Simulation summary

Calculations on YScTa2O8 [P2] with DFT-PBE (remark: doubtful: it includes the strain energy of another functional's geometry) yield an energy of mixing from YTaO4 and ScTaO4 in the P2/c structure of 22.36 meV/atom.